DFT results

HSE gives the (10-10) surface of HfN (P63/mmc) (13.5 Å film) a density of states N(E) averaged over approximately E_F ± 0.2 eV of 0.258 states/eV per atom.

GGA-PBEsol predicts that La2Ni2O5 (P42/m, #84) has a conduction-band effective mass of 1.69 m0.